Within r2SCAN, an O atom (bonded to 3 In and 1 Zn; 3.49 Å from the defect) at an O vacancy holding one H (charge -1; as H on metal; the missing O was bonded to 3 In and 1 Zn; nearest metals In at 1.7 Å, In at 2.3 Å, In at 2.5 Å, In at 2.5 Å and Zn at 3.5 Å) in amorphous In-Zn oxide (In:Zn = 1:1) (remark: such values missed their lab check; a learned potential made the glass; it may ionize in a larger cell; metals trap two of the electrons, and in HSE06 such forms are almost never as stable as charge +1) is found to have a ¹⁷O quadrupole coupling C_Q (eQV_zz/h) of -2.54 MHz and a quadrupolar asymmetry parameter η_Q of 0.86.